| Crystal | System | Method | Remark | Result |
|---|---|---|---|---|
| interstitial O at the (101)[010] symmetric tilt grain boundary in θ-CuAl2 | solute at its minimum-energy site, area per solute 0.92 nm² | r²SCAN | a lower structure of the clean boundary exists | closest O-Al separation at the solute atom 1.84 Å; Bader charge on the O solute atom -1.88 e; Voronoi volume of the O solute 11.0 Å^3 |
| interstitial O at the coincidence interface of Al-terminated θ-CuAl2(001) with two sheets of graphene | most stable site, one solute atom per 1.08 nm², matched at 3:20 surface cells, rotated by 15°, graphene strained by 3.5% and -0.4% | r²SCAN+rVV10 | an idealized interface, with no sites tried inside the graphene | closest O-Al separation at the solute atom 1.82 Å; Voronoi volume of the O solute 13.5 Å^3 |
| interstitial O at the Σ11 (113)[1-10] symmetric tilt grain boundary in L12 Al3Sc | solute at its minimum-energy site, area per solute 1.11 nm² | r²SCAN | - | closest O-Al separation at the solute atom 1.83 Å; closest O-Sc separation at the solute atom 2.12 Å; Bader charge on the O solute atom -1.76 e; Voronoi volume of the O solute 11.2 Å^3 |
| O interstitial at the Σ3 (112)[1-10] symmetric tilt grain boundary in CsCl-type NiAl | solute at its minimum-energy site, area per solute 0.80 nm² | r²SCAN | - | closest O-Al separation at the solute atom 1.79 Å; closest O-Ni separation at the solute atom 1.96 Å; Bader charge on the O solute atom -1.75 e; Voronoi volume of the O solute 8.7 Å^3 |